Computed values

A neutral F-site vacancy in YTeF (#166) (24-atom supercell, elemental reference states) was studied in DFT (PBE) (remark: doubtful: it includes the strain energy of another functional's geometry), where its formation energy equals 4.6 eV.
A neutral Te vacancy (site 3 of 3) in monoclinic GaTe (C2/m) (36-atom cell, Ga-rich) was studied in DFT (r2SCAN) (remark: doubtful: it includes the strain energy of another functional's geometry), where its formation energy equals 1.7 eV.
Within PET-OMAD-S (machine-learned potential), neutral Ti on the Ta site in TiTaNbC3 (titanium tantalum niobium carbide) (#107) (30-atom supercell, elemental reference states) is found to have a formation energy of -0.6 eV.
Within DFT (r2SCAN), neutral H at an interstitial site in B2PAs (#115) (32-atom supercell, elemental reference states) is found to have a formation energy of 2.4 eV.